Bi3NF6 (Pbcm) was studied in r2SCAN meta-GGA (remark: without LO-TO splitting), where its ω_max(Γ) equals 647 cm^-1.

Within r2SCAN+rVV10, rucklidgeite (Bi2PbTe4) (R-3m) (remark: without LO-TO splitting) is found to have an ω_max(Γ) of 143 cm^-1.

Within r2SCAN+rVV10, SrBi2Ta2O9 (Cmc21) (remark: without LO-TO splitting) is found to have an ω_max(Γ) of 952 cm^-1.

Al2Se3 (P3m1) was studied in r2SCAN+rVV10 (remark: without LO-TO splitting), where its ω_max(Γ) equals 452 cm^-1.

LaPdSn (P-62m) was studied in r2SCAN meta-GGA (remark: without LO-TO splitting), where its ω_max(Γ) equals 167 cm^-1.

Within r2SCAN meta-GGA, CuAgBa4O6 (Cmcm) (remark: without LO-TO splitting) is found to have an ω_max(Γ) of 598 cm^-1.

InMnYS3 (Cmcm) was studied in r2SCAN meta-GGA (remark: has imaginary modes; without LO-TO splitting), where its ω_max(Γ) equals 334 cm^-1.

Within r2SCAN+U, IrNiSr2O6 (P1) (remark: without LO-TO splitting) is found to have an ω_max(Γ) of 758 cm^-1.